DFT results

At the transition-state theory on rev-vdW-DF2//r2SCAN+rVV10 level, the reaction MoCl5 → MoCl4* + Cl* at a full inhibitor layer of p-toluidine (bound by toluidine → C7H8N* + ½ H2; 5.6 per nm²) on bare TiN(100) (1.78 nm² cell, gas at 10 Pa) (remark: not checked against measurements; from a constrained structure, not a true saddle; the top may be a constrained point on the way into the layer; with estimated vibrations) shows a log10 γ (γ = reaction probability per collision) at 400 °C of -53.3.